First-principles data

crystal & symmetry & system & functional & remark & result \\
\hline
4H-SiC & - & F dopant on a C site, polytype 4H, h site of the C sublattice, charge q = -1, relaxed geometry with off-site F, free-carrier scattering omitted, defect density 1e20/cm³ & HSE06 (partly with r2SCAN force constants) + T-matrix and Boltzmann transport & the same calculation in r2SCAN missed its lab check on dopants that give free carriers; the defect's scattering is probably a little low; from a small supercell, whose images affect the defect strongly & 300 K lattice thermal conductivity k_⊥c 180 W/(m·K); lattice thermal conductivity along the c axis at 300 K 157 W/(m·K) \\
gas-phase dissociative ionization e⁻ + BMe2(iPr) → BMe(iPr) + CH3⁺ + 2 e⁻ & - & - & r2SCAN-D4//ωB97X-D3(BJ) & not checked against measurements & E_th (thermochemical, 0 K) 14.23 eV \\
F-terminated wurtzite ZnO(10-10) with 11.9 F/nm² & - & reaction Zn(tfac)* + F* → Zn vacancy + ZnF(tfac)(g) (tfac = trifluoroacetylacetonate) at a top Zn atom (originally bonded to 4 F and 1 O), 1.34 nm² slab cell & ωB97M-V//r2SCAN+rVV10 & not checked against measurements; the surface is metastable, as it has a lower form & desorption energy of the volatile etch product 2.67 eV \\
the gas-phase reaction InMe2(NHEt) → InMe2(NH2) + C2H4 & - & - & ωB97M(2)//PBE0-D3(BJ) & not checked against measurements & ΔH^‡(298 K), single step 269.2 kJ/mol \\
pristine Mo(110) & - & MoCl5 adsorbed on a full inhibitor layer of hexanethiol (bound by HexSH → C6H13* + S* + ½ H2; 2.6 per nm²), less one molecule per cell,, in-plane cell area 1.54 nm² & rev-vdW-DF2//r2SCAN+rVV10 & not checked against measurements; its electronic state is in doubt & molecular adsorption energy, E(surface + molecule) − E(surface) − E(molecule) -5.90 eV \\
pair of neutral Si and Zr atoms in vacuum & - & most stable electronic state found, E = 0 for the dissociated atoms & scalar-relativistic MP2 & not checked against measurements & interatomic potential energy U(r) at r = 0.25 Å 6368.6 eV; interatomic potential energy U(r) at r = 0.3 Å 4149.0 eV; interatomic potential energy U(r) at r = 0.35 Å 2856.8 eV; interatomic potential energy U(r) at r = 0.4 Å 2058.7 eV; interatomic potential energy U(r) at r = 0.45 Å 1514.8 eV; interatomic potential energy U(r) at r = 0.5 Å 1110.2 eV \\
180° DW on (110) in o-Hf0.5Zr0.5O2 (Pca21) & - & with the tetragonal pattern reversed and the polar layers in register, cations ordered in planes that alternate along c & r2SCAN+rVV10 & not checked against measurements & calculated bandgap (of a single domain, on the supercell's k-mesh) 4.52 eV; calculated bandgap (with the walls, on the supercell's k-mesh) 4.54 eV; ΔE_VBM relative to a single domain -0.02 eV; ΔE_CBM (vs. single domain) 0.00 eV \\
the reaction P2* → 2 P* on Al-terminated Al3Ta(110) & - & - & optB88-vdW//rev-vdW-DF2 & not checked against measurements & reaction energy with each species adsorbed separately 0.19 eV \\
N diffusion along the [1-210] symmetric tilt boundary with a (10-11) boundary plane in hcp Ru & - & - & r2SCAN meta-GGA & this method missed its lab check & diffusion barrier of interstitial N along [1-210] 0.89 eV; diffusion barrier of interstitial N along [10-1-2] 1.68 eV \\
gaseous As(NH2)⁻ & - & anion of: amidoarsenic & ωB97M-V//ωB97X-D3(BJ) & - & spin multiplicity of the lowest electronic state 2 \\
polar orthorhombic Hf0.5Zr0.5O2 whose cation sites are 6.25% Gd and 6.25% Sc, with 3.12% of the O sites vacant to compensate & - & zero stress, one Hf14Zr14Gd2Sc2O62 SQS supercell, best unconstrained minimum-energy path found for switching 32 f.u. & r2SCAN meta-GGA & not checked against measurements; the polar phase is strongly distorted & activation barrier for ferroelectric switching 33.4 meV per formula unit \\
baddeleyite (ZrO2) & - & Si dopant on a Zr site, charge 0, C1 symmetry, atom: the defect's Si, with 4 O as neighbours & r2SCAN meta-GGA & the structure may be metastable in r2SCAN & Einstein wavenumber ν̃_E in the stiffest direction with the remaining atoms held fixed 634 cm-1; single-atom vibrational frequency along the axis of intermediate stiffness with all other atoms frozen 620 cm-1; lowest principal Einstein frequency of the atom with the rest of the lattice held fixed 514 cm-1 \\
surface step Ir(CH2CHCH2)2* + H* → Ir(CH2CHCH2)* + CH3CHCH2* on the Al/Ir-terminated (110) face of IrAl & - & - & harmonic transition-state theory on optB88-vdW//rev-vdW-DF2 & the same calculation in rev-vdW-DF2 missed its lab check on barriers; a bond is so stretched that an adsorbate may be little more than its pieces; the path may not begin at the reactant's pose & log10 of the forward rate constant in s⁻¹ at 200 °C, per site at unit coverages 3.9; log10 of the forward rate constant in s⁻¹ at 300 °C, per site at unit coverages 5.5; log10 of the forward rate constant in s⁻¹ at 400 °C, per site at unit coverages 6.5 \\
Si0.5Ge0.5(100)-2×1 surface with one hydrogen atom bonded to each end of every dimer & - & reaction Si2H6 → SiH2(SiH3)* + H* (opening one of the surface's Si-Ge bonds), in-plane cell area 1.22 nm² & optB88-vdW//r2SCAN+rVV10 & not checked against measurements; one random arrangement of the alloy & E(adsorbed products) − E(separated reactants) -0.49 eV \\
pseudomorphic Fe on V(110) & - & - & r2SCAN+rVV10 & this method missed its lab check on wetting; the program warned about an electronic state; the slab's magnetism may be an artefact & incremental formation energy per atom of layer 1 vs. unstrained bulk metal (negative values indicate wetting) -0.08 eV; energy change per atom on transferring metal from its unstrained bulk to monolayer 2 -0.03 eV; energy change per atom on transferring metal from its unstrained bulk to monolayer 3 0.06 eV; excess surface energy of the monolayer-covered substrate over the bare substrate, bulk-metal reference -0.21 J/m^2; monolayer binding energy per adatom, relative to atoms in vacuum, for the first ML (> 0 if bound) 4.97 eV; energy per atom to bury the first monolayer beneath the top substrate layer 0.14 eV \\
bare Ge(100)-p(2×2), buckled-dimer reconstruction & - & reaction SiMe3(NMe2) → SiMe3* + NMe2* (dissociative adsorption), in-plane supercell area 1.28 nm² & rev-vdW-DF2//r2SCAN+rVV10 & r2SCAN+rVV10 missed its lab check on barriers & surface reaction barrier from the adsorbed reactant, E_act 1.28 eV; TS energy vs. separated reactants 0.11 eV; reverse barrier 1.19 eV; max(E_j − E_i) over all states i and later states j of the reaction path 1.28 eV \\
8-formula-unit SrTiO3 perovskite supercell with 4 Ba substituted for Sr & - & one quasi-random cell, (110) film at +2% biaxial strain, space group Cc, pseudocubic axes a ≤ b, single domain at 0 K and fixed strain & r2SCAN+rVV10 with PBEsol's Born charges and ε∞ & this method missed its lab check; for one orientation of the dopants; the cell is polar, so this may be a frozen ferroelectric's response; omits the quantum motion that keeps real SrTiO3 non-polar & through-thickness large-signal dielectric constant κ for a ±1 MV/cm field swing 80.1; field-induced polarization perpendicular to the film at 1 MV/cm 7.00 μC/cm2; out-of-plane energy storage density at 1 MV/cm 3.72 J/cm³ \\
H_i near the a-HfO2/a-InGaZnO4 interface & - & distance to interface 2 = 5.6 Å, in a-HfO2, CN(O) = 1 at q = +1, CN(Hf) = 2 at q = -1 & HSE06 hybrid DFT & one site in one model & total spin magnetization in charge state +1 0.00 Bohr magnetons; nearest-neighbour distance of the H atom (H–O), q = +1 0.976 Å; IAO atomic charge of H for the defect in charge state +1 0.37 e \\
bare Si(100) in the p(2×2) buckled-dimer reconstruction & - & surface Si atom (bonded to 3 Si, and to Cl of the adsorbate; 0.3 Å below the adsorbate-free surface's top heavy atom) beside reacted SiCl4 (split into Cl3Si (on Si) and Cl (on Si)), coverage 0.85 × 10¹⁴ cm⁻² & PBEsol ΔSCF on r2SCAN+rVV10 geometries & its lab check passed, but had no case like this; other products may be lower & Si 2p3/2 binding energy (referenced to the vacuum level of the adsorbate-free surface, calibrated to one measured line) 105.12 eV; Si 2p3/2 BE shift from the substrate signal 0.78 eV \\
gas-phase reaction Sn(OEt)2 → Sn(OH)(OEt) + C2H4 & - & - & ωB97M-V//PBE0-D3(BJ) & not checked against measurements & ΔH^‡(298 K), single step 259.2 kJ/mol; single-step barrier height in Gibbs free energy at 298 K and 1 bar 258 kJ/mol; single-step barrier height in Gibbs free energy at 500 K and 1 bar 258 kJ/mol; single-step barrier height in Gibbs free energy at 700 K and 1 bar 256 kJ/mol \\
free-standing HfO2 slab (parent phase: polar orthorhombic Pca21, orientation: (101), cation layers: 8) & - & polar axis along c, 5 H2O adsorbed on each surface per 36 Å² cell & PBEsol on r2SCAN+rVV10 geometries & not checked against measurements; includes the effect of the field from its faces' net charge; it may have no barrier to the lower form; only metastable & surface excess energy per unit area relative to the parent crystal and gaseous H2O at 0 K, averaged over both sides -0.670 J/m^2; formation energy relative to monoclinic P21/c bulk and gas-phase H2O at 0 K -130.4 meV per cation \\
Gd,F-codoped t-Hf0.5Zr0.5O2 (P42/nmc) with 6.25% Gd on the cation sublattice and 3.12% F on the anion sublattice & - & fully relaxed, single Hf15Zr15Gd2O62F2 SQS & HSE06 on r2SCAN+rVV10 geometries & not checked against measurements; 4f levels left out & offset of the highest occupied level from that of the polar Pca2_1 phase, aligned at the anions -0.13 eV; ΔE_C relative to the polar Pca21 phase (aligned at the anions) 0.08 eV \\
coincidence interface of Ir(111) with Ti-terminated TiN(111) & - & 16:13 surface unit cells, twist angle 13.9°, in-plane strain in TiN of 0.8% and 0.8% & r2SCAN meta-GGA & not checked against measurements; an idealized interface; its electronic or magnetic state is unsure & work of cleaving inside the Ir, leaving its interfacial layer attached 3.65 J/m^2 \\
NbSi2 & P6222 & Nb on Si's site & r2SCAN + dilute-defect thermodynamics & not checked against measurements & effective defect formation energy in the stoichiometric compound at low temperature 3.49 eV \\
rutile GeO2 & P42/mnm & N on O's site, with the pure elements as reservoirs & HSE06 hybrid DFT & not checked against measurements & defect formation energy E^f for a mid-gap Fermi level 4.43 eV; stable charge state q at midgap E_F 0.00 e; formation energy at the VBM for charge state 0 4.43 eV; formation energy at the VBM for charge state -1 6.64 eV \\
gaseous MoO2I2 & - & name: diiododioxomolybdenum & ωB97M-V//ωB97X-D3(BJ) & - & I 5p character of the orbital vacated on vertical ionization 96 %; rms radius of the orbital vacated by ionization without geometry relaxation 2.5 Å \\
the first transition state in the aqueous oxidation of the Ga-As bond of Ga(OH)2(H2O)-AsH2 (a cluster model of GaAs) by H2O2 & - & 4 further explicit waters, etchant at 1 mol/L, multistep oxidation; at this point: As-O forms, O-O breaks and 2 H transfers & ωB97M-V/SMD//B3LYP-D4 & probably too high, as this functional overestimates saddles with a long O-O bond & Wiberg bond order between the central Ga and the leaving As 0.88; IAO-derived charge of the gallium center 1.10 e; IAO partial charge of the leaving arsenic atom 0.05 e \\
decomposition of adsorbed SiIN(C(CH3)(NCH3))(CH3) to adsorbed Me-amd and SiI on Si-terminated MnP-type RhSi(011) (lattice parameters b < a < c) & - & Me-amd: N,N'-dimethylacetamidinate & harmonic transition-state theory on rev-vdW-DF2 & this method missed its lab check on barriers; a lower minimum than the products' lies just after the saddle & log₁₀(k_−1/s⁻¹), reverse step, per site with θ = 1 for each reacting adsorbate, T = 300 °C 10.8 \\
amorphous SiO2 with 4.1 OH/nm² & - & reaction O-H* + Mo(C6H6)2 → O-Mo(C6H6)(C6H6·H)* at a full inhibitor layer of acetic acid (bound by AcOH + OH* → C2H3O2* + H2O; 3.4 per nm²), less one molecule per cell,, in-plane cell area 1.45 nm², pressure of the gas 10 Pa & transition-state theory on HSE06-D3(BJ)//r2SCAN+rVV10 & not checked against measurements; a spectator ligand has slipped on or left its metal; a structure isn't fully relaxed; an unconfirmed saddle; one patch of a glass that a learned potential made; the product can fall back, so it assumes a further step that takes 1 s; the slab has a lower form; with estimated vibrations & log10 of the site-normalised net rate (s⁻¹) at 150 °C, parallel reactions not considered -22.1; log10 of the site-normalised net rate (s⁻¹) at 250 °C, parallel reactions not considered -20.6; log10 of the site-normalised net rate (s⁻¹) at 350 °C, parallel reactions not considered -19.5 \\
amorphous In-Ga oxide (In:Ga = 3:1) & - & O atom (bonded to 3 In and 1 Ga; 3.81 Å from the defect) at an O vacancy (charge +2; the missing O was bonded to 4 In; nearest metals In at 2.0 Å, In at 2.2 Å, In at 2.3 Å, In at 3.0 Å and Ga at 3.2 Å) & r2SCAN meta-GGA & such values missed their lab check; a learned potential made the glass & C_Q(¹⁷O) 1.55 MHz; quadrupole asymmetry parameter η 0.23 \\
one Ar atom on free-standing monolayer 1H-MoS2 with two neighbouring S vacancies in the upper face & - & in its physisorption well on the upper side & r2SCAN+rVV10 & - & net spin moment 0.00 Bohr magnetons \\
C & Fd-3m & Zn on C's site, charge -2, no free-carrier scattering, 1e20 defects/cm³ & r2SCAN + T-matrix and Boltzmann transport & this method missed its lab check on dopants that give free carriers & LTC at 300 K with the defect modelled solely by its mass difference ΔM 630 W/(m·K); κ_L (300 K, defect IFC perturbation only) 969 W/(m·K) \\